{"compound": "N grain-boundary diffusion in fcc Ir along the Σ5 (210)[001] symmetric tilt boundary", "method": "r2SCAN", "remark": "this method missed its lab check", "interstitial N migration energy along [001] [eV]": 0.68, "interstitial N migration energy along [1-20] [eV]": 1.26}